Computed values

Formula & System & Theory & Remark & C_Q(¹⁷O) [MHz] & Asymmetry parameter η of the electric field gradient tensor \\
\hline
a-InGaZnO$_4$ (cooling rate 270 K/ps) & O atom (bonded to 2 In, 1 Ga and 1 Zn; to 1 In, 1 Ga and 1 Zn without the defect; 2.95 Å from the defect) at an O vacancy holding one H (charge +1; as H on metal; the missing O was bonded to 1 In and 2 Ga; nearest metals Ga at 1.8 Å, Ga at 2.0 Å, In at 2.5 Å, In at 3.2 Å and Zn at 3.2 Å) & r2SCAN meta-GGA & such values missed their lab check; a learned potential made the glass; includes a lasting rearrangement of the glass & 3.58 & 0.47 \\